{"compound": "Rb₂BaCd₂Se₄", "space_group": "#12", "method": "hybrid DFT (HSE06)", "calculated band gap [eV]": 2.2}